DFT results

[r²SCAN+rVV10] F2 Mn1 S6 [C2/m]: magnetic moment per atom = 0.00 μ_B/atom
[r²SCAN with HSE06 band edges] Al2 Ga3 P3 S3 [Pmm2], point defect Ga_Al: no. of unpaired e⁻ (charge +1) = 1, no. of unpaired e⁻ (charge 0) = 0.00
[r²SCAN with HSE06 band edges] K2Ge(IO3)6 [R-3], Al on Ge's site: emission bandwidth at room temperature for electron capture by a center of charge 0 = 0.73 eV
[r²SCAN] F6 Li1 Ru1 [R3̄], (011̄2) facet, top layer F, then 2 F: out-of-plane displacement of outer fluorine atoms (positive away from the slab centre) = 0.07 angstrom
[r²SCAN] YNiAl3 [Pnma], (101) surface, ending in Al over Al and Y: WF = 3.77 eV
[r²SCAN] LiSr2Fe2N3 [C2/c], (110) surface, ending in FeN over Sr: depth of empty surface states below the conduction band minimum = 0.16 eV, mean in-plane tensile surface stress = 0.1 N/m
[HSE] Lu2 O4 Sr1 [Pnma], (001) facet, top layer O, then O and Sr, from the bulk band edges: electron affinity (EA) = 0.91 eV
[r²SCAN with HSE06 band edges] SrBi2O6 [P-31m], Li on Sr's site, in equilibrium with the phases into which the crystal would decompose: E_form (EF at midgap) = 2.69 eV